Crystal & Space group & Functional & Result \\
\hline
triclinic Fe3CoBi4O12 & P1, triclinic & r2SCAN+U & magnetisation 0.047 T \\
monoclinic NaCu2Se2O10H2 & C2/m, monoclinic & DFT (r2SCAN) & magnetisation 0.060 T \\
trigonal NpTlCsF6 & P312, trigonal & DFT (r2SCAN) & magnetisation 0.15 T \\
RbK2U2S7 & Cmcm & r2SCAN+rVV10 & magnetisation 0.034 T \\
tetragonal PuCe4O10 & I4/mmm, tetragonal & DFT (r2SCAN) & magnetisation 0.23 T \\
RbCe2Se6 & Immm & r2SCAN+rVV10 & magnetisation 0.044 T; spin polarisation at Fermi level 100 % \\
monoclinic Mo3UCs2O12 & P2/c, monoclinic & r2SCAN+U & magnetisation 0.079 T \\
monoclinic NpInPb2Br8 & P2/m, monoclinic & r2SCAN+rVV10 & magnetisation 0.11 T \\